DFT results

Calculations on the reaction Hf(NMe2)4 → HfC8H24N4(H)* (in which the surface's O-H bond parts, with what it took from the surface in brackets; Hf(NMe2)4 = tetrakis(dimethylamido)hafnium) at a full inhibitor layer of pinacolborane (bound by HBpin + H* → BC6H12O2* + H2; 3.3 per nm²) on amorphous HfO$_2$ with 6.7×10¹⁴ OH/cm² (surface cell area 1.19 nm²) with r2SCAN+rVV10 (remark: not checked against measurements; one patch of a glass that a learned potential made) yield a reaction energy (from the separated reactants to the adsorbed products) of 1.26 eV.